With r2SCAN+U, we obtain for VGa2O4 in Imma, no. 74 a site magnetic moment (max.) of 2.15 μB, a saturation magnetic polarisation J_s of 0.00 T, an absolute spin polarisation at the Fermi level of 0.00 % and an E(lowest non-FM order) − E(FM) of -119 meV per magnetic atom.